compound  space group  case  method  remark  result
TiSi2  Fddd  randomly placed interstitial O atoms, 2.9 per 100 lattice sites  GGA-PBEsol  the interstitials may not be on their most stable site  typical nearest-neighbor distance d(O–O) 4.60 Å; typical d$_{NN}$(O→Ti) 2.21 Å; typical d$_{NN}$(O→Si) 1.69 Å; typical nearest-neighbor distance d(Ti–Ti) 3.16 Å; typical d$_{NN}$(Ti→Si) 2.54 Å; typical nearest-neighbor distance d(Si–Si) 2.51 Å
neutral Be atom interacting with a neutral Tl atom in vacuum  -  collision treated classically, repulsive wall only, lowest state found, as a function of relative translational energy  scalar-relativistic CCSD(T)  not checked against measurements  diffusion cross-section Q⁽¹⁾ at E = 100 eV 2.70 Å²; diffusion cross-section Q⁽¹⁾ at E = 300 eV 1.51 Å²; diffusion cross-section Q⁽¹⁾ at E = 1000 eV 0.687 Å²
reorganized amorphous InGaZnO$_4$ surface with OH termination after HF adsorption to a coverage of 3.4 nm⁻²  -  removal of one surface atom as GaF3(g), surface area of 1.16 nm² per cell  HSE06//r2SCAN+rVV10  not checked against measurements; a rebuilt layer, which a real surface needn't reach; an upper bound; one patch of a glass that a learned potential made  ΔE$_{rem}$ (minimum over sites found, any ligands supplied by the surface) 3.76 eV
amorphous HfO$_2$ film surface with an areal OH density of 6.7/nm²  -  reaction [C4H9O3P]H* + Hf(OtBu)4 → [C4H9O3P]Hf(OtBu)3* + tBuOH (Hf(OtBu)4 = tetrakis(tert-butoxo)hafnium) at a full inhibitor layer of butylphosphonic acid (bound by BuPO3H2 + OH* → PC4H10O3* + H2O; 3.3 per nm²), less one molecule per cell,, lateral cell area 1.19 nm², under 10 Pa of gas  transition-state theory on HSE06-D3(BJ)//r2SCAN+rVV10  not checked against measurements; crowded by its periodic images; one patch of a glass that a learned potential made; other bonds change too; with estimated vibrations  common logarithm of the net per-site reaction rate in s⁻¹ at 150 °C, competition from other reactions ignored -1.3; common logarithm of the net per-site reaction rate in s⁻¹ at 250 °C, competition from other reactions ignored -2.2; common logarithm of the net per-site reaction rate in s⁻¹ at 350 °C, competition from other reactions ignored -2.9
wurtzite AlN with Gd on 16.7% of the cation sites  -  (0001) film at -3% biaxial strain, one quasi-random Al40Gd8N48 cell, uniform polarization reversal through the layered hexagonal structure  DFT-LDA  not checked against measurements  ΔE$_{sw}$ (switching barrier) 568.7 meV per formula unit; energy offset of the reversed-polarization state from the starting state, without dopant migration 9.0 meV per formula unit
bare Ir(111)  -  surface Ir atom (bonded to H and 9 Ir; 0.1 Å above the adsorbate-free surface's top heavy atom) beside reacted HBr (split into Br (on Ir) and H (on Ir)), coverage 0.98 per nm²  r2SCAN on r2SCAN+rVV10 geometries  other products may be lower  Q$_{Bader}$ of Ir (ground state) -0.03 e; Bader charge on core-ionised Ir, counting the hole's positive charge -0.22 e
Pb-doped Sr$_3$Ti$_2$O$_7$ (Ruddlesden-Popper phase, 4 Sr replaced per 2 formula units)  -  lowest arrangement found, stress-free, space group P-1, the ideal Ruddlesden-Popper cell's axes a ≤ b  GGA-PBEsol  the same calculation in PBEsol on the r2SCAN+rVV10 structure missed its lab check; functionals give different space groups  a-axis high-frequency permittivity ε$_∞$ 7.02; bb component of the electronic dielectric tensor 6.41; high-frequency dielectric constant along c 6.84
the gas-phase dissociation FeH(CO)2 → Fe(CO)2 + H  -  -  r2SCAN-D4//ωB97X-D3(BJ)  not checked against measurements; the double hybrid and the other functionals disagree; a ground state's spin is unsure  dissociation energy at 0 K 2.53 eV
NaCl-type Al$_{0.75}$Sc$_{0.25}$N with beryllium substituting for 4.17% of the cations and oxygen for 4.17% of the anions  -  zero stress, one Al$_{34}$Sc$_{12}$Be$_2$N$_{46}$O$_2$ special quasirandom structure (SQS)  r2SCAN+rVV10  not checked against measurements  a-axis lattice parameter 4.168 Å
InN(10$\bar{1}$0) surface without adsorbates  -  reaction NH3(g) → NH2* + H* (dissociative adsorption; NH2 goes to the In atom and H to the N atom) at two bonded surface atoms (bare In and bare N), A = 1.61 nm² per surface cell  transition-state theory on r2SCAN+rVV10  this method missed its lab check on barriers  log10 of the surface reaction rate constant in s⁻¹, starting from the adsorbed state, at 400 °C 8.2; log10 of the surface reaction rate constant in s⁻¹, starting from the adsorbed state, at 550 °C 9.1; log10 of the surface reaction rate constant in s⁻¹, starting from the adsorbed state, at 700 °C 9.8
Si$_{0.5}$Ge$_{0.5}$(100)-(2×1), with one Cl on each dimer atom  -  etch step (*Si)2GeCl2 → the surface without it + GeCl2(g) (GeCl2 leaving; once the site has reacted with 1 Cl2), Ge site, starting bonds (Å): Cl 2.14, Cl 2.24, Si 2.37, Si 2.46, cell 1.22 nm²  r2SCAN+rVV10  not checked against measurements; includes the strain of a crowded layer; one random arrangement of the alloy  energy of reaction to the adsorbed products, desorption energy not included 0.81 eV
amorphous SiO2 with 4.1 OH per nm²  -  bis(cyclopentadienyl)ruthenium adsorbed, 1.45 nm² cell  transition-state theory on ωB97M-V//r2SCAN+rVV10  not checked against measurements; one patch of a glass that a learned potential made; the slab has a lower form  molecular desorption activation energy from the local Arrhenius slope at 250 °C 0.93 eV; base-10 logarithm of the rate constant for desorption of the intact molecule in s⁻¹ at 150 °C 5.5; base-10 logarithm of the rate constant for desorption of the intact molecule in s⁻¹ at 250 °C 7.7; base-10 logarithm of the rate constant for desorption of the intact molecule in s⁻¹ at 350 °C 9.1; base-10 logarithm of the rate constant for desorption of the intact molecule in s⁻¹ at 450 °C 10.1
pristine copper (111) substrate  -  C atom (bonded to 3 H and S) of intact adsorbed MeSO3H, surface coverage 1.14 nm⁻²  PBEsol ΔSCF on r2SCAN+rVV10 geometries  not checked against measurements  core-level C 1s binding-energy shift (relative to C bonded to 3 H and S in gaseous MeSO3H, after adding the adsorbate-free surface's work function) -1.64 eV
reaction Ti(C6H6)* → Ti(cyclo[CCHCHCHCHCH])* + H* on Al-terminated Al3Ti(110)  -  -  r2SCAN+rVV10//rev-vdW-DF2  the same calculation in rev-vdW-DF2 missed its lab check  activation energy from the adsorbed reactant 1.86 eV
gas-phase reaction e + Te(CF$_3$)Cl → CF$_3$⁺ + TeCl + 2e  -  -  CCSD(T)//ωB97X-D3(BJ)  not checked against measurements  minimum energy thermochemically required for the reaction at 0 K 11.11 eV
rock salt Al0.75Sc0.25N with Ca on 12.5% of the cation sites and compensating vacancies on 4.17% of the N sites  -  stress-free, one quasi-random Al30Sc12Ca6N46 cell  r2SCAN+rVV10  -  N effective coordination number 5.3; average bond distance of N to its bonded neighbors 2.090 Å
bare a-Al$_2$O$_3$ slab  -  reaction Al* + SiF4(g) → [1 Si in Al's place, with 1 F adsorbed]* + AlF3(g) at a top Al atom (originally bonded to 3 O), surface area of 1.11 nm² per cell  ωB97M-V//r2SCAN+rVV10  not checked against measurements; one patch of a glass that a learned potential made  ΔE$_{conv}$ -0.42 eV
gas-phase reaction WO2H2 → WO2H + H  -  -  PBE0-D3(BJ)  not checked against measurements  BDE at 298 K 327.4 kJ mol⁻¹; entropy of reaction, ΔS$_{rxn}$ (T = 298 K, P = 1 bar) 123 J/(mol K)
C$_2$H$_6$ on Mo(110)  -  -  rev-vdW-DF2  -  longest C-H bond length in the adsorbate 1.11 Å; length of the C–C bond in the adsorbed state 1.52 Å
TiO$_2$ (anatase, 8 f.u.) with Zn on 1 of the Ti sites and F on 2 of the O sites  -  most stable configuration found, cell and ions fully relaxed, P$\bar{4}$2m symmetry, ideal anatase axes (a ≤ b)  GGA-PBEsol  not checked against measurements  cell length a 3.799 Å; length of lattice vector b 3.799 Å; unit-cell dimension c 9.574 Å; volume per formula unit 34.54 Å³
aqueous cleavage of the Si-O bond of SiF2-O in the ring SiF2O(SiH2O) (a cluster model of strained SiO2) by F⁻  -  with 3 extra explicit water molecules and 1 M etchant, via an associative route  ωB97M-V/SMD//B3LYP-D4  this method missed its lab check; no saddle was found, so a constrained structure stands in for it; in ωB97M-V/SMD it lies below a neighboring minimum, so is no barrier from that side  Gibbs free energy of the first transition state (Si-F bond formation) relative to the separated reactants at 25 °C 33.8 kJ mol⁻¹
XeF$_2$ adsorbed on H-terminated Ge(100)-(2×1) with one H per dimer atom  -  coverage 0.78 per nm², reacted: split into Xe (unbound) and 2 × F (on Ge), 2 Xe-F bonds opened  r2SCAN+rVV10  not checked against measurements; other products may be lower  ΔE$_{ads}$, reactive, from the gas phase (exothermic < 0) -5.25 eV
gas-phase dissociative electron attachment e⁻ + Ta(NtBu)(NMe2)3 → Ta(NtBu)(NMe2)2⁻ + NMe2  -  -  r2SCAN-D4//ωB97X-D3(BJ)  not checked against measurements  minimum energy thermochemically required for the reaction at 0 K 3.32 eV
the gas-phase abstraction CuI + CH3 → Cu + CH3I  -  -  transition-state theory with Eckart tunneling on ωB97M-V//ωB97X-D3(BJ)  not checked against measurements  log10 of the per-collision reaction probability at 100 °C in the high-pressure limit -8.7; log10 of the per-collision reaction probability at 200 °C in the high-pressure limit -7.6; log10 of the per-collision reaction probability at 300 °C in the high-pressure limit -7.0; log10 of the per-collision reaction probability at 400 °C in the high-pressure limit -6.5
gas-phase protolysis Nb((CH3)3CN)(N(CH3)2)3 + HCl → Nb((CH3)3CN)(N(CH3)2)2Cl + HN(CH3)2  -  -  r2SCAN-D4//ωB97X-D3(BJ)  the same calculation in ωB97M-V missed its lab check on transition metals' reaction enthalpies  298 K reaction enthalpy -101.6 kJ mol⁻¹
reaction 4/3 RhAl(s) + Rh(CH2CHCH2)(CO)2(g) → 2/3 Al2O3(s) + 7/3 Rh(s) + 15/4 C(s) + 5/4 CH4(g)  -  -  optB88-vdW//rev-vdW-DF2  this method missed its lab check, putting depositions too far uphill  electronic energy of reaction -7.31 eV; reaction Gibbs energy at 200 °C with all gaseous species at partial pressures of 1 bar -6.71 eV; reaction Gibbs energy at 300 °C with all gaseous species at partial pressures of 1 bar -6.59 eV; reaction Gibbs energy at 400 °C with all gaseous species at partial pressures of 1 bar -6.46 eV
reaction (SiF$_3$)$_2$O(g) + e⁻ → SiF$_3$O⁻(g) + SiF$_3$⁺(g) + e⁻  -  parent molecule: hexafluorodisiloxane  B2GP-PLYP-D3(BJ)//ωB97X-D3(BJ)  not checked against measurements  minimum energy thermochemically required for the reaction at 0 K 11.11 eV
a C dangling bond (backed by three Si) near the interface of SiO2 on the polar faces of 4H-SiC (model 3)  -  0.8 Å into the 4H-SiC from interface 2, the C face, (000-1), of 4H-SiC against SiO2, total charge 0, reaction: C-H → bare C + H in a nearby bond  RPBE  one path at one site in one model; the bonds that change differ from those named; the same calculation in HSE06 missed its lab check  forward energy barrier 3.42 eV; reverse activation energy 0.29 eV; energy of reaction (final minus initial state) 3.13 eV
otherwise H-covered Si(001)-2×1  -  band of the antisymmetric Ge-H stretch of GeH3 bonded to Ge (4 modes per cell) at the reacting site after the step Ge2H6(g) → GeH3* + GeH3* (at neighbouring atoms of two dimers in one row (bare Ge and bare Ge)), 2.4 nm² cell  r2SCAN+rVV10  the product may have lower forms  ν̃_harm of the band's lowest-wavenumber component 2134 1/cm; harmonic vibrational frequency of the band's highest mode 2150 1/cm; harmonic wavenumber for polarization perpendicular to the surface 2149 1/cm; ν̃_harm for in-plane polarised light 2140 1/cm
pristine (111) facet of Ag  -  ordered monolayer of the carboxylic acid C5H10O2 (R-COOH → RCOO* + ½ H2, R = butyl), packing density 4.63 molecules/nm², 1 per supercell  r2SCAN+rVV10 on rev-vdW-DF2 geometries  this kind of calculation missed its lab check; such changes were mostly too negative  work function shift ΔΦ on coating -0.40 eV
bare Pt(111)  -  tricarbonyl(trimethylenemethane)ruthenium adsorbed on a full inhibitor layer of acetylacetone (enol) (bound by Hacac → C5H7O2* + ½ H2; 2.4 per nm²), less one molecule per cell,, 1.67 nm² cell  optB88-vdW//r2SCAN+rVV10  not checked against measurements  molecular adsorption energy (negative if bound) -2.08 eV
gaseous Rh(cod)  -  name: (1,5-cyclooctadiene)rhodium  ωB97M-V//ωB97X-D3(BJ)  -  cation relaxation energy (E$_{relaxed}$ − E$_{neutral}$ geometry) -0.12 eV